Task: estimate the DFT-PBEsol result for the band of the O-H stretch of hydrogen-bonded OH bonded to Si (the 2nd highest in wavenumber of 4 such; one mode per cell) at the reacting site before the step Si-O-H* + HfCl4 → Si-O-HfCl3* + HCl (earlier: SiCl4 binds at O-H and loses Cl as HCl, then H2O replaces the grafted group's Cl with OH, releasing HCl (three times)) on (101) surface of α-cristobalite SiO$_2$ with 4.9 Q³ silanols/nm² (1.6 nm² supercell).
Answer: mean length of the stretching bonds 0.994 Å